With PBEsol on r²SCAN geometries, we obtain for Zr substituting for Ru in amorphous Ru₈₀P₂₀ (averaged over sites) (remark: not checked against measurements; a learned potential made the glass) a substitutional defect formation energy (bulk Zr and bulk Ru reservoirs) of -1.53 eV.